Calculated properties

hexagonal La₂O₃, Co replacing La, charge +1, spin 5/2, about C3v symmetry, nucleus: La with 7 O at 2.34 to 2.82 Å, 5.34 Å from the atom with the most spin by DD-PBE0 on HSE06 geometries → net spin on the atom (in its Voronoi cell) 0.000 electrons
amorphous Ga2O3, Ga atom (bonded to 4 O; 3.57 Å from the defect) at interstitial H (charge -1; as a hydroxyl; nearest metals Ga at 2.4 Å, Ga at 2.5 Å, Ga at 2.7 Å, Ga at 3.3 Å and Ga at 3.3 Å) by HSE06 on r²SCAN geometries (remark: such values missed their lab check; a learned potential made the glass; metals trap two of the electrons; includes a lasting rearrangement of the glass) → quadrupole coupling C_Q of ⁷¹Ga -13.9 MHz
vacancy on the C sublattice near the nitrided SiO₂/4H-SiC interface on the polar faces, 3.2 Å into the 4H-SiC from interface 2, the C face, (000-1), of 4H-SiC against nitrided SiO2, at a site bonded to 4 Si by DFT-HSE06 (remark: one site in one model) → net spin moment (charge state +2) 0.00 μB, shortest distance across the vacancy, Si-Si (charge state +2) 3.10 Å
pristine (1̄11) facet of m-ZrO₂, surface Zr atom (bonded to 6 O and H; 1.4 Å below the adsorbate-free surface's top heavy atom) beside intact adsorbed SiH2(NHtBu)2, at a coverage of 0.75/nm² by r²SCAN+rVV10 → shortest bond length Zr-O 2.04 Å, longest bond length Zr-O 2.22 Å, bond length Zr-H 2.09 Å
a-Si₃N₄ (4.3 F nm⁻², 4.3 NH nm⁻²), etch step (*N)SiF3 + CF4(g) → *N(CF3) + SiF4(g) (CF4 breaking the last Si-N back bond; once the site has reacted with 2 HF), Si site with initial Si-F bond lengths of 1.57, 1.58 and 1.58 Å and Si-N of 1.67 Å, cleavage of the 1.67 Å bond, 1.16 nm² surface cell by HSE06-D3(BJ)//r²SCAN+rVV10 (remark: its edge-sharing tetrahedra may be unusually reactive; one patch of a glass that a learned potential made; one site of one small amorphous model; the surface is metastable, as it has a lower form) → calculated gap of the thin slab with its surface states (after the step, with any gaseous product gone) 5.11 eV, highest occupied level of the slab (after the step, with any gaseous product gone, relative to vacuum) -7.04 eV, lowest unoccupied level of the slab (after the step, with any gaseous product gone, relative to vacuum) -1.93 eV
WC in P6̄m2, hexagonal, Ar at a vacancy trap on the W sublattice, 6 C and 7 W around the argon atom by DFT-r2SCAN (remark: rough, from a coarse k-mesh) → relaxation volume 6.9 Å³
amorphous In-Zn-O with In:Zn = 2:1, O atom (bonded to 1 In and 3 Zn; 2.98 Å from the defect) at an O vacancy holding one H (charge -1; as H on metal; the missing O was bonded to 2 In and 1 Zn; nearest metals In at 1.4 Å, In at 2.0 Å, Zn at 3.1 Å, Zn at 3.2 Å and In at 3.7 Å) by HSE06 on r²SCAN geometries (remark: such values missed their lab check; a learned potential made the glass; metals trap two of the electrons, and in HSE06 such forms are almost never as stable as charge +1; includes a lasting rearrangement of the glass) → quadrupole coupling C_Q of ¹⁷O -3.48 MHz
(001) surface of monoclinic HfO₂, hydroxylated with 7.6 bridging OH per nm², reaction O-H* + O-Sn(NMe2)3* → (O)2Sn(NMe2)2* + HNMe2 (later ligand exchange; following O-H* + Sn(NMe2)4 → O-Sn(NMe2)3* + HNMe2; the grafted Sn is bonded to two O and one OH of the surface), lateral cell size 1.06 nm² by HSE06-D3(BJ)//r²SCAN+rVV10 (remark: r2SCAN+rVV10 missed its lab check on barriers) → activation barrier 0.41 eV, reverse barrier (from the adsorbed products) 1.12 eV, overall barrier (largest rise from any state to a later one, desorption included) 1.12 eV
amorphous indium gallium zinc oxide with an atomic ratio of In:Ga:Zn = 3:1:1, In atom (bonded to 6 O; to 5 O without the defect; 3.14 Å from the defect) at an O vacancy (charge +2; the missing O was bonded to 3 In; nearest metals In at 2.2 Å, In at 2.5 Å, In at 3.1 Å, Ga at 3.5 Å and In at 3.5 Å) by DFT-r2SCAN (remark: such values missed their lab check, which had only other elements; a learned potential made the glass) → quadrupole coupling C_Q of ¹¹⁵In 284 MHz, field-gradient asymmetry η 0.16
hexagonal GaN, Mg–Al complex (Mg_{Ga}–Al_{Ga}), charge 0, spin 1/2, about C1 symmetry, nucleus: Ga with 4 N at 1.90 to 1.96 Å, 1.9 Å from the atom with the most spin by r²SCAN on HSE06 geometries (remark: may not be the lowest state of this charge; not fully relaxed; the cell is far too small for this state; the isotropic part lacks core polarization; in a test radical the isotropic part was over 25% off the all-electron value) → isotropic ⁶⁹Ga hyperfine coupling a -27.5 MHz, axial ⁶⁹Ga hyperfine coupling b (A∥ = a + 2b) 0.91 MHz
Si on Hf's site near the interface of monoclinic HfO2(001) on amorphous SiO2, in monoclinic HfO₂, 0.4 Å from interface 2, at a 7-O coordinated site by DFT-HSE06 (remark: one site in one model; this method missed its lab check) → isotropic Hf-177 hyperfine coupling of the atom with the most spin (charge state -1) 267.3 MHz
CH₃NCH₂CH(CH₃)O* dissociating to CH₃CHCH₂NCH₃* + O* on Al/Cu-terminated θ-CuAl₂(101) by optB88-vdW//rev-vdW-DF2 (remark: the same calculation in rev-vdW-DF2 missed its lab check) → activation barrier from the adsorbed reactant 0.84 eV